First-principles data

Within r²SCAN, the (111) face of vacancy-ordered double perovskite Cs₂SnBr₆ (6.2 Å thick) is found to have a specific surface energy of 0.08 J m-2. Within mBEEF, the (100) face of Hg₂SeTe [#31] (4.5 Å thick) is found to have a specific surface energy of 0.07 J m-2. The (110) face of CrGeO₄ [#109] (8.8 Å thick) was studied in PBEsol, where its specific surface energy equals 1.15 J m-2. Within HSE06, the (10-10) surface of W3Mo3Al2 [R32] (10.1 Å film) (remark: doubtful: it includes the strain energy of another functional's geometry) is found to have a specific surface energy of 3.27 J m-2. The (110) face of intermetallic Zr₄PtCu [#123] (4.6 Å thick) was studied in r²SCAN+SOC (remark: doubtful: it includes the strain energy of another functional's geometry), where its specific surface energy equals 1.74 J m-2. The (001) face of intermetallic LaPdIn₂ [#63] (18.7 Å thick) was studied in mBEEF (remark: doubtful: it includes the strain energy of another functional's geometry), where its specific surface energy equals 1.00 J m-2. Within MACE-MPA-0 (machine-learned potential), the (110) face of yttrium copper phosphide YCuP [#109] (4.1 Å thick) is found to have a specific surface energy of 1.25 J m-2. Within PET-OMAD-S (machine-learned potential), the (100) surface of HfTa2N [P4/nmm] (9.8 Å film) is found to have a specific surface energy of 2.56 J m-2.